DFT results

When Na in an interstitial site at the intrinsic (111) stacking fault in AlN in F4̄3m (charge +1) is calculated with PBEsol on rescaled r2SCAN geometries (VASP) (remark: not checked against measurements; uncertain by about 0.02 eV from the potential step across the fault), the segregation energy (on the lowest site in the fault, negative if bound, from the side of the polar fault on which the guest's energy is lower) is -1.003 eV.
When Ir substituting for one Ni atom at a depth of 1.4 Å in Al-terminated NiAl(100) is calculated with r2SCAN+rVV10 on rescaled rev-vdW-DF2 geometries (remark: the same calculation in rev-vdW-DF2 missed its lab check on pure metals), the segregation energy (from the like site 4.3 Å deep, negative if this site is favored) is -0.14 eV.
When Ge_Os at the (0001) I2 stacking fault in Os in P6₃/mmc is calculated with r²SCAN (remark: not checked against measurements; the reference site may not be converged), the segregation energy (on the site nearest the fault plane, negative if bound) is -0.665 eV.
When N-terminated ε-TaN(101̄1) with one Ta atom 0.6 Å below the surface replaced by Pd is calculated with r2SCAN+rVV10 on rescaled rev-vdW-DF2 geometries (remark: the same calculation in rev-vdW-DF2 missed its lab check on pure metals; reference state: metastable, as a structure with a displaced host atom lies over 1 eV lower), the segregation energy (from the like site 3.7 Å deep, negative if this site is favored) is -3.75 eV.
When Co replacing Ta at the coherent twin interface with (112) twin plane in Ta in Im3̄m (after sliding sideways from the ideal structure) is calculated with PBEsol on r2SCAN geometries (remark: not checked against measurements; this method finds another magnetic state), the segregation energy (on the site nearest the fault plane, negative if bound) is 0.036 eV and the segregation energy (on the lowest site near the fault, negative if bound) is 0.030 eV.
We ran BEEF-vdW on rescaled rev-vdW-DF2 geometries on substitutional Cu on a top-layer N site of the TiN(100) surface (Cu relaxes off the site) (remark: the same calculation in rev-vdW-DF2 missed its lab check on pure metals; reference state: run without spin, though it may be magnetic) and found that its segregation energy (from the like site 4.3 Å deep, negative if this site is favored) is -2.92 eV.
When Sc in place of one Si atom 0.6 Å below the Ni-terminated δ-Ni2Si(100) surface (axes b < a < c) is calculated with RPBE on rescaled rev-vdW-DF2 geometries (remark: the same calculation in rev-vdW-DF2 missed its lab check on pure metals), the segregation energy (from the like site 3.5 Å deep, negative if this site is favored) is -0.17 eV.
We ran PBEsol on r2SCAN geometries on molybdenum on the titanium sublattice at the γ_us configuration for (101̄0) slip by 1/3[1̄21̄0] in Ti in P6₃/mmc (remark: not checked against measurements) and found that its segregation energy (on the site nearest the fault plane, negative if bound) is -0.355 eV and its segregation energy (on the lowest site near the fault, negative if bound) is -0.381 eV.